Calculated properties

Formula	Space group	Method	Remark	Result
PbCaSn2O6	P4/mmm	PBE	doubtful	hole effective mass (harmonic mean over directions) 1.764 mₑ
GaCu2ScO4	P-3m1, trigonal	HSEsol	-	calculated lowest direct bandgap 3.596 eV
WNbSe4	Cmmm, orthorhombic	PBE	doubtful: it includes the strain energy of another functional's geometry	formation energy from the elements -0.3 eV/atom
Al3Mg	Cmmm, orthorhombic	PBEsol	-	first-shell Mg bond distance (max.) 2.955 Å